| formula | symmetry | system | functional | remark | result |
|---|---|---|---|---|---|
| wurtzite-structure Zn0.67Mg0.33O with 12.5% cation-site occupancy by yttrium and 6.25% charge-compensating metal-site vacancies | - | fully relaxed, single Zn23Mg16Y6O48 SQS | r2SCAN+rVV10 | not checked against measurements | static relative permittivity ε_r normal to c at constant strain 8.78; static k value along c at fixed strain 11.50 |
| (101) surface of α-cristobalite SiO2 with a single-silanol density of 4.9 nm⁻² | - | etch step (*O)3Ti(OH) + HCl(g) → (*O)3TiCl + H2O(g) (HCl replacing OH; Ti in place of the reacting Si atom), 1.63 nm² surface cell | r2SCAN+rVV10 | - | d(Ti–Cl) of the new bond in the product 2.22 Å |
| P21/c monoclinic HfO2 with cation-site V (6.25%) and anion-site N (3.12%) | - | fully relaxed, single Hf30V2O62N2 SQS | DFT-PBEsol | not checked against measurements | ΔE relative to the polar Pca2_1 phase -65.9 meV per formula unit |
| oxygen vacancy near the Al2O3/Al0.25Ga0.75N(0001) interface | - | 1.1 Å from interface 1 into the amorphous Al2O3 layer, Ga-polar Al0.25Ga0.75N(0001) in contact with a-Al2O3, site with 2 Al, 1 Ga nearest neighbours | DFT-HSE06 | one site in one model; a lower structure may be missing; this method missed its lab check; includes rebonding | ΔQ (+2/0) 8.7 amu^½ Å |
| gas-phase reaction SiMe3(OSiH3) → SiMe2(OSiH3) + Me | - | - | ωB97M-V//PBE0-D3(BJ) | - | bond-breaking enthalpy at 298 K 402.2 kJ mol⁻¹; reaction free energy at 298 K and 1 bar 352 kJ mol⁻¹; reaction free energy at 500 K and 1 bar 317 kJ mol⁻¹; reaction free energy at 700 K and 1 bar 283 kJ mol⁻¹ |
| amorphous Si3N4 with 4.3 NH2 and 4.3 NH per nm² | - | reaction [C2H3O2]* + WF6 → F* + [C2H3O2]WF5 at a full inhibitor layer of acetic acid (bound by AcOH + NH2* → C2H3O2* + NH3; 4.3 per nm²), less one molecule per cell,, 1.16 nm² cell, gas at 10 Pa | transition-state theory on r2SCAN+rVV10 | not checked against measurements; a higher saddle may lie on the way; an unconfirmed saddle; its edge-sharing tetrahedra may be unusually reactive; one patch of a glass that a learned potential made; the slab has a lower form; with estimated vibrations | log10(A / s⁻¹) for the reaction from the adsorbed state at 400 °C 13.3; log10(k/s⁻¹) from the adsorbed state at 400 °C 0.4 |
| the reaction cyclo[C(CCO)CCHCHCH]* → cyclo[C(C)CCHCHCH]* + CO* on Rh(211) | - | - | rev-vdW-DF2 | this method missed its lab check | E_a from the adsorbed reactant 0.37 eV |
| isolated Hf⁰–Pt⁰ atom pair | - | vs. E_cm, classical scattering on the repulsive part of V(r), lowest state found | scalar-relativistic LDA | not checked against measurements | MTCS at 100 eV 5.10 Å²; MTCS at 300 eV 3.51 Å²; MTCS at 1000 eV 2.15 Å²; MTCS at 3000 eV 1.28 Å² |
| low-density amorphous structure of InGaZnO4 at 5.53 grams per cubic centimetre | - | O atom (neighbours In at 2.15 Å (which has 6 O), In at 2.18 Å (5 O), In at 2.21 Å (5 O), In at 2.26 Å (5 O), Zn at 2.47 Å (4 O); 2.55 Å from the defect) at interstitial H (charge -1; as H on metal; nearest metals Zn at 1.7 Å, In at 1.9 Å, Zn at 2.9 Å, In at 2.9 Å and In at 3.4 Å) | LAK on r2SCAN geometries | such values missed their lab check; a learned potential made the glass; usually not the lowest form at this charge | oxygen-17 quadrupolar coupling C_Q -0.52 MHz; electric field gradient asymmetry parameter 0.20 |
| bare Mo(110) | - | reaction [C4H4N]* + MoO2Cl2 → Cl* + [C4H4N]MoO2Cl* at a full inhibitor layer of pyrrole (bound by pyrrole → C4H4N* + ½ H2; 4.6 per nm²), 1.54 nm² cell | r2SCAN+rVV10 | not checked against measurements; from a constrained structure, not a true saddle | saddle-point energy relative to the isolated reactants -0.01 eV |
| cubic Au | No. 225 | W_Au at the (111) intrinsic stacking fault | DFT-r2SCAN | - | local magnetic moment on W in the site adjacent to the fault plane 1.35 Bohr magnetons; m_W away from the fault (bulk-like site) 1.21 Bohr magnetons |
| amorphous indium gallium oxide with an atomic In:Ga ratio of 3:1 | - | In atom (neighbours O at 2.06, 2.06, 2.20, 2.22, 2.37 and 2.58 Å; nearest metal Ga at 3.05 Å; 4.5 Å from the defect) at an O vacancy (charge +1; the missing O was bonded to 3 In and 1 Ga; nearest metals Ga at 1.7 Å, In at 1.9 Å, In at 2.4 Å, In at 3.2 Å and Ga at 3.4 Å) | HSE06 on r2SCAN geometries | a learned potential made the glass; it may ionize in a larger cell; this form is never the stable one in HSE06 | s-channel spin population in the atom's projector augmented-wave sphere 0.006 electrons; p-electron spin moment of the atom within its PAW sphere 0.003 electrons; local d spin magnetization in the PAW sphere 0.002 electrons |
| aqueous Si(OH)3-CH2SiH3 + HF2⁻ reaction (Si-C bond broken, SiC or SiCO cluster model) | - | 6 additional explicit water molecules, 1 M etchant, associative mechanism | ωB97M-V/C-PCM//B3LYP-D4 | this method missed its lab check; the change with temperature is unreliable | log10 of the Eyring rate constant per bond (s⁻¹) at 80 °C and 1 M etchant -10.3 |
| hexagonal WC | No. 187 | r²SCAN geometry | HSE06 + Boltzmann transport with a constant mean free path | the same calculation in r2SCAN missed its lab check | Hall carrier density at 295 K from the absolute value of the average Hall coefficient 0.457 ×10²² cm⁻³; μ_H(295 K) per nm of mean free path 3.39 cm²/(V s) |
| surface reaction Ni(TMEDA)Cl2(ads) + Al(C2H5)3(ads) → Ni(TMEDA)Cl(ads) + Al(C2H5)3Cl(ads) on NiAl(110) with Al/Ni termination | - | tmeda: tetramethylethylenediamine | RPBE//rev-vdW-DF2 | this method puts whole depositions too far uphill | reaction energy with each species adsorbed separately -0.69 eV |
| glassy Y2Si2O7 | - | reaction Si-O + H2O → Si-OH + H-O of one molecule with one Si-O bond, for one 1.62 Å Si–O bond chosen for a low-energy transition state, attacked Si bonded to 4 O, leaving O bonded to 1 Si and 2 Y at 94° and 126° to that bond | rev-vdW-DF2 on r2SCAN+rVV10 geometries | barely checked against measurements; a learned potential made the glass; other bonds change too; probably about 0.2 eV too low, to judge by coupled cluster on molecules; the search is unsure in glasses with a metal; includes the molecule's move from another atom, where it may react more easily; the attacked bond doesn't fully break | activation barrier ΔE‡ referenced to the molecule's most stable precursor state at the bond 1.25 eV |
| amorphous indium gallium oxide with an atomic In:Ga ratio of 2:1 | - | In atom (bonded to 6 O and 1 H; to 6 O without the defect; 2.30 Å from the defect) at an O vacancy holding two H (charge 0; as two H on metals; the missing O was bonded to 4 In; nearest metals In at 2.1 Å, In at 2.2 Å, In at 2.6 Å, In at 2.6 Å and In at 3.5 Å) | LAK on r2SCAN geometries | such values missed their lab check, which had only other elements; a learned potential made the glass | QCC C_Q for In-115 -263 MHz |
| gaseous Et2O | - | name: diethyl ether | binary-encounter-Bethe (BEB) theory on Hartree-Fock orbitals with an ωB97M-V threshold | not checked against measurements | energy of the electron-impact ionisation cross-section maximum 80 eV |
| HfO2 | Pca21 | Al on Hf's site, charge 0, spin 1/2, about C1 symmetry, nucleus: O with 1 Al at 1.97 Å and 2 Hf at 2.36 to 2.44 Å, with the most spin | PBEsol on HSE06 geometries | a lower, rearranged state exists; the electron may be partly the host's own | Fermi contact hyperfine coupling a_iso of ¹⁷O -27.2 MHz; anisotropic ¹⁷O hyperfine coupling constant b (A∥ = a + 2b) -91.4 MHz; ¹⁷O quadrupolar coupling constant C_Q -8.86 MHz; site spin magnetisation (Voronoi-cell integration) 0.612 electrons |
| tetragonal MoSi2 (molybdenum silicide) | No. 139 | H atoms dispersed at random in the lattice interstices, 3.2 defects per 100 lattice sites | DFT-PBEsol | - | density of states at the Fermi level 0.12 states/(eV atom) |
| Co(CH3C(O)CHC(CH2)O)* → Co* + CH3C(O)CHC(CH2)O* on CoAl(110) (mixed Al/Co termination) | - | - | optB88-vdW//rev-vdW-DF2 | this method puts whole depositions too far uphill; the program warned about an electronic state | reaction energy with each species adsorbed separately 0.03 eV |
| bare Ru(0001) | - | reaction [C5H6O2]H* + Ru(dmpd)2 → [C5H6O2]Ru(dmpd)* + Hdmpd (Ru(dmpd)2 = bis(2,4-dimethylpentadienyl)ruthenium) at a full inhibitor layer of acetylacetone (enol) (bound by Hacac → C5H7O2* + ½ H2; 2.5 per nm²), 1.57 nm² cell, gas at 10 Pa | transition-state theory on optB88-vdW//r2SCAN+rVV10 | not checked against measurements; with estimated vibrations | log10(k/s⁻¹) from the adsorbed state at 250 °C -3.0 |
| pseudomorphic tantalum on palladium (111) | - | - | rev-vdW-DF2 | the same calculation in r2SCAN+rVV10 missed its lab check on wetting | energy per atom to add ML 1, referenced to strain-free bulk metal (negative if wetting) 0.28 eV; incremental formation energy per atom of layer 2 vs. unstrained bulk metal 0.01 eV; incremental formation energy per atom of layer 3 vs. unstrained bulk metal 0.27 eV; first-monolayer wetting energy per unit area relative to the bulk metal (negative = wetting) 0.67 J/m²; −E_ads per atom for the first monolayer, relative to free atoms (positive = bound) 7.98 eV; burial energy per atom of the first monolayer, below the substrate's top layer -1.14 eV |
| clean (110) surface of tantalum | - | surface Ta atom (bonded to 10 Ta, and to O of the adsorbate; level with the adsorbate-free surface's top heavy atom; one of 2 alike) beside reacted EtOH (split into C2H5O (on Ta) and H (on Ta)), coverage = 0.81/nm2 | r2SCAN+rVV10 | other products may be lower | length of the shortest tantalum–tantalum bond 2.79 Å; largest bonded Ta–Ta distance 3.31 Å; Ta(surface)-O(adsorbate) bond distance 2.22 Å |